{"formula": "orthorhombic Cu2BiSbS2Cl4", "sg": "Amm2", "xc": "PET-MAD-S 1.6 (machine-learned potential)", "lowest optical phonon at the zone centre (negative if imaginary) [cm⁻¹]": 38.71}
{"formula": "tetragonal Ti4AuTl3", "sg": "P4/mmm", "xc": "r²SCAN", "volume [Å³/atom]": 18.9}
{"formula": "hexagonal ZrP", "sg": "P6_3/mmc", "case": "fixed NpP cell", "xc": "PET-OMat-S (machine-learned potential)", "remark": "doubtful: it relaxed to a cell whose proportions differ from the given one's by over 8%; without LO-TO splitting", "highest zone-center phonon frequency [cm-1]": 288}
{"formula": "monoclinic TaWCr2C4", "sg": "C2/m", "xc": "PET-OMat-S (machine-learned potential)", "lowest optical phonon at the zone centre (negative if imaginary) [cm⁻¹]": -134.9}